Simulation summary

| formula | space group | case | functional | remark | result |
|---|---|---|---|---|---|
| Tb3CuSnS7 | P63 | Cu antisite on the Tb site, defect formation energy minimized over growth conditions | r2SCAN with HSE06 band edges | further charges may be stable | formation energy (EF = Eg/2) 1.62 eV |
| pyrochlore praseodymium ruthenate | - | neutral O vacancy, Wyckoff position 48f (0.42, 0.12, 0.12), in the O-rich limit | r2SCAN | - | energy of formation 4.13 eV |
| V2FePt3 (010) surface | Cmmm | top layer VPt, then FePt | r2SCAN | - | isotropic surface stress f (tensile positive) 2.6 N/m |
| NiPtF6 (0001) surface | R-3 | top layer a half layer of Ni, then 3 F, from the bulk band edges | r2SCAN+U | - | electron affinity χ 7.23 eV |